Crystal & Case & Functional & Remark & E_removal (easiest site found, any ligands from the surface) [eV] \\
\hline
initially bare Si0.5Ge0.5(100), with buckled dimers (p(2×2)), after adsorbing 6.5 HF per nm² & removal of one surface atom as GeF4(g), 1.23 nm² supercell & r²SCAN+rVV10 & not checked against measurements; a rebuilt layer, which a real surface needn't reach; an upper bound; one random arrangement of the alloy & 6.57 \\
initially clean Si(100)-p(2×2) with buckled dimers after adsorption of 13.5 Br atoms per nm² & removal of one surface atom as SiBr2(g), 1.18 nm² supercell & HSE06//r²SCAN+rVV10 & not checked against measurements; a rebuilt layer, which a real surface needn't reach; an upper bound & 1.03 \\